DFT results

[MACE-MPA-0 (machine-learned potential)] AgPSe2 (space group C2/m) (remark: doubtful: it relaxed to a cell whose proportions differ from the given one's by over 8%): formation energy per atom = -0.04 eV per atom
[DFT (PBEsol)] MgCdS2 (space group P3m1), -3% [11-20] uniaxial strain (remark: without LO-TO splitting): maximum zone-center phonon frequency (no LO-TO splitting) = 338 cm^-1